formula	symmetry	system	theory	result
GeS2	P21/c	-	DFT (r2SCAN)	mean Ge-site bond distance (CN = 4) 2.232 Å
Nb6Cr2Sn	Imm2	-3% (001) biaxial strain	DFT (r2SCAN)	R(589 nm) 62.62 %; index of refraction at 589 nm 3.574; extinction coefficient k at 589 nm 4.162; index of refraction at 193 nm 1.232; extinction coefficient k at 193 nm 2.866